Task: estimate the evGW0@r2SCAN result for Ag2 Be1 Se4 Sn1 [I-4].
Answer: theoretical widest gap near the Fermi level 1.277 eV and theoretical gap between filled and empty levels 1.277 eV

Task: estimate the BEEF-vdW result for Ag3 La2 Mg3 Y1 [Amm2] (remark: doubtful).
Answer: energy of mixing from MgLaAg and MgYAg in the P-62m structure 6.991 meV/atom

Task: estimate the r2SCAN-L result for Br1 Eu2 H3 [P-3m1] (remark: doubtful: so small a gap may close between the k-points).
Answer: theoretical band gap 0.1 eV

Q: What does r2SCAN+rVV10 give for a gallium-on-aluminum substitution in Al1 Cr1 S4 Zn1 [Imma] (1 of 4 replaced)?
A: The net spin moment of the cell is 12 μB and the largest spin moment on one atom is 2.856 μB.